{"formula": "Co2CsF6", "sg": "No. 141", "xc": "r²SCAN+U", "magnetization M [μB per atom]": 0.00}
{"formula": "vanadium(IV) fluoride", "sg": "No. 139", "xc": "r²SCAN+U+rVV10", "magnetization M [μB per atom]": 0.00}
{"formula": "Ga4Ru4Y3", "sg": "No. 71", "xc": "r2SCAN meta-GGA", "magnetization M [μB per atom]": 0.15}
{"formula": "ZrTiZn4", "sg": "Pmmm", "xc": "r2SCAN meta-GGA", "magnetization M [μB per atom]": 0.00}
{"formula": "Ba2CaCu3O6", "sg": "P4/mmm", "xc": "r2SCAN meta-GGA", "magnetization M [μB per atom]": 0.00}
{"formula": "MoCoSi", "sg": "Pnma", "xc": "r2SCAN meta-GGA", "magnetization M [μB per atom]": 0.30}
{"formula": "C12H16N2NiO8", "sg": "No. 2", "xc": "r²SCAN+rVV10", "magnetization M [μB per atom]": 0.05}
{"formula": "Cr4P3", "sg": "Cmcm", "xc": "r2SCAN meta-GGA", "magnetization M [μB per atom]": 0.00}
{"formula": "S4Ti3", "sg": "No. 12", "xc": "r2SCAN meta-GGA", "magnetization M [μB per atom]": 0.17}
{"formula": "NaO8PuSeW", "sg": "No. 82", "xc": "r2SCAN meta-GGA", "magnetization M [μB per atom]": 0.42}
{"formula": "CoMgSn4", "sg": "No. 123", "xc": "r2SCAN meta-GGA", "magnetization M [μB per atom]": 0.00}
{"formula": "Ag2Cl6KPu", "sg": "No. 148", "xc": "r²SCAN+rVV10", "magnetization M [μB per atom]": 0.50}